aminated monoclinic HfO2(001) (bridging NH2: 3.8 nm⁻², bridging OH: 3.8 nm⁻²), surface Hf atom (bonded to 6 O, and to F of the adsorbate; 1.6 Å below the adsorbate-free surface's top heavy atom) beside reacted F2 (split into F (on N) and F (on Hf)), adsorption density 0.95 nm⁻² by r2SCAN on r2SCAN+rVV10 geometries (remark: the surface is metastable, as it has a lower form; other products may be lower) -> Bader effective charge of hafnium in the ground state 2.66 e, Hf Bader charge (core-hole state, incl. hole charge) 2.81 e